Q: What does HSE06 on r2SCAN geometries give for a Zn atom (bonded to 4 O; 3.22 Å from the defect) at an O vacancy holding one H (charge -1; as H on metal; the missing O was bonded to 1 In, 1 Ga and 2 Zn; nearest metals In at 1.7 Å, In at 2.1 Å, Zn at 2.2 Å, Ga at 2.7 Å and Zn at 3.2 Å) in a-InGaZnO (In:Ga:Zn = 1:1:2) (remark: such values missed their lab check; a learned potential made the glass; metals trap two of the electrons, and in HSE06 such forms are almost never as stable as charge +1; includes a lasting rearrangement of the glass)?
A: The zinc-67 quadrupolar coupling C_Q is 14.2 MHz.

Q: What does LAK on r2SCAN geometries give for a Zn atom (bonded to 4 O; 2.76 Å from the defect) at an O vacancy holding two H (charge 0; as two H on metals; the missing O was bonded to 1 Ga and 3 Zn; nearest metals Ga at 1.9 Å, Zn at 2.0 Å, Zn at 2.0 Å, Zn at 2.3 Å and Ga at 3.4 Å) in a-InGaZnO (In:Ga:Zn = 1:3:6) (remark: such values missed their lab check; a learned potential made the glass)?
A: The zinc-67 quadrupolar coupling C_Q is 37.1 MHz.

Q: What does HSE06 on r2SCAN geometries give for a Zn atom (bonded to 4 O at 1.94 to 2.09 Å) in a-InGaZnO (In:Ga:Zn = 2:1:1) (sample 5, generated by quenching, no defect introduced) (remark: such values missed their lab check; a learned potential made the glass)?
A: The zinc-67 quadrupolar coupling C_Q is 21.3 MHz.

Task: estimate the DFT-r2SCAN result for a Zn atom (neighbours O at 1.87, 1.90 and 1.92 Å; nearest metal Ga at 3.15 Å; 2.96 Å from the defect) at an O vacancy (charge +2; the missing O was bonded to 1 In and 2 Zn; nearest metals Zn at 2.2 Å, In at 2.4 Å, Zn at 3.0 Å, Ga at 3.1 Å and Ga at 3.2 Å) in a-InGaZnO4 at a low density of 5.24 g/cm³ (remark: such values missed their lab check; a learned potential made the glass).
Answer: zinc-67 quadrupolar coupling C_Q 53.1 MHz and EFG tensor asymmetry 0.15

Q: What does LAK on r2SCAN geometries give for a Zn atom (bonded to 4 O and 1 H; to 4 O without the defect; 1.82 Å from the defect) at interstitial H (charge -1; as H on metal; nearest metals In at 1.8 Å, Zn at 1.8 Å, In at 2.8 Å, Zn at 2.8 Å and Zn at 3.0 Å) in a-InGaZnO (In:Ga:Zn = 3:1:2) (remark: such values missed their lab check; a learned potential made the glass; usually not the lowest form at this charge; includes a lasting rearrangement of the glass)?
A: The zinc-67 quadrupolar coupling C_Q is -24.2 MHz.

Q: What does r2SCAN with semicore states give for a Zn atom (bonded to 4 O at 1.88 to 2.19 Å) in a-InGaZnO (In:Ga:Zn = 1:1:4) (sample 4, generated by quenching, no defect introduced) (remark: such values missed their lab check; a learned potential made the glass)?
A: The zinc-67 quadrupolar coupling C_Q is -33.1 MHz.

Task: estimate the LAK on r2SCAN geometries result for a Zn atom (bonded to 5 O; 3.50 Å from the defect) at an O vacancy holding one H (charge +1; as H on metal; the missing O was bonded to 3 In; nearest metals In at 2.1 Å, In at 2.3 Å, In at 2.5 Å, In at 3.1 Å and In at 3.2 Å) in amorphous In-Zn oxide (In:Zn = 5:1) (remark: such values missed their lab check; a learned potential made the glass).
Answer: zinc-67 quadrupolar coupling C_Q 32.8 MHz

Q: What does DFT-r2SCAN give for a Zn atom (bonded to 4 O at 1.94 to 2.17 Å) in amorphous In-Ga-Zn oxide (In:Ga:Zn = 1:3:2) (defect-free, quenched sample 2) (remark: such values missed their lab check; a learned potential made the glass)?
A: The zinc-67 quadrupolar coupling C_Q is 32.3 MHz and the EFG tensor asymmetry is 0.33.